Computed values

r²SCAN+rVV10 gives Fr2NaTlI6 [Fm-3m, #225] a highest NQR line (I) of 221 MHz.
r²SCAN + spin-orbit coupling predicts that Cs2NaAlH6 [Fm-3m, #225] has a valence spin splitting of 0.00 meV, a valence spin splitting coefficient α of 0.00 eV Å, a conduction spin splitting of 0.00 meV and a conduction spin splitting coefficient α of 0.00 eV Å.
r2SCAN meta-GGA gives La3Ag2In [P4/mmm, #123] a resistivity times mean free path along worst axis of 19.1 ×10⁻¹⁶ Ω m².
r²SCAN+rVV10 predicts that C10H18N8O14U [P-1] has a field gradient Vzz (U) of 106 ×10²¹ V/m² and a field gradient's asymmetry (U) of 0.13.
r2SCAN meta-GGA gives Sr2Pt4BiSb3 [P-4m2] a mean Bader basin volume (Sr) of 19.4 Å³, a mean Bader basin volume (Pt) of 26.2 Å³, a mean Bader basin volume (Bi) of 24.7 Å³ and a mean Bader basin volume (Sb) of 23.6 Å³.
r2SCAN meta-GGA gives ZrIrIn5 [P4/mmm, #123] a mean Bader basin volume (Zr) of 17.5 Å³, a mean Bader basin volume (Ir) of 23.9 Å³ and a mean Bader basin volume (In) of 22.3 Å³.
r2SCAN meta-GGA predicts that ScMg4Au5 [P4/mmm, #123] has an electrons per atom (filled shells, Sc 3d) of 2.0, a band centre from the Fermi level (filled shells, Sc 3d) of -2.54 eV, an electrons per atom (filled shells, Au 5d) of 9.8 and a band centre from the Fermi level (filled shells, Au 5d) of -5.08 eV.
r2SCAN meta-GGA gives Y3V2N6 [I4/mmm, #139] an electrons per atom (filled shells, Y 4d) of 1.4, a band centre from the Fermi level (filled shells, Y 4d) of -4.18 eV, an electrons per atom (filled shells, V 3d) of 3.2, a band centre from the Fermi level (filled shells, V 3d) of -4.71 eV, an electrons per atom (filled shells, N 2p) of 4.1 and a band centre from the Fermi level (filled shells, N 2p) of -4.21 eV.
r2SCAN meta-GGA gives Ca2Au6In3 [Cmmm, #65] an interband ε2 (0.5 eV) of 97, an interband ε2 (0.75 eV) of 53, an interband ε2 (1 eV) of 39, an interband ε2 (1.25 eV) of 30, an interband ε2 (1.5 eV) of 25 and an interband ε2 (2 eV) of 13.
r²SCAN+U predicts that Ti3NbO8 [C2/m, #12] has a bulk over shear modulus of 2.07, a longitudinal sound speed of 8.94 km/s, a transverse sound speed of 4.84 km/s, a mean sound speed of 5.40 km/s, a Debye temperature of 726 K and a minimum lattice thermal conductivity of 2.1 W/(m K).
r2SCAN meta-GGA gives BaSr2Ga2Ge2 [Immm] an interband ε2 (3 eV) of 12 and an interband ε2 (5 eV) of 7.7.
r²SCAN+rVV10 gives GeS [P2_1/m, #11] a gap slope with pressure of -191 meV/GPa, a calculated gap slope with log volume of 4.73 eV, a calculated least direct gap slope with log volume of 3.64 eV and a hydrostatic bulk modulus of 24.7 GPa. Measurements on GeS (alpha-SnS type, Pnma) find a bulk modulus of 40.7 GPa.